DFT results

According to r2SCAN, the Cu2SrO3(100) surface [Cmmm] (film 9.8 angstroms in thickness) has a work function φ of 4.21 eV.